First-principles data

[r²SCAN+rVV10] K3Y5Bi4Se2 (space group No. 166): magnetic moment per atom = 0.0 μB/atom
[r2SCAN] Ta4Pd (space group No. 69): magnetic moment per atom = 0.0 μB/atom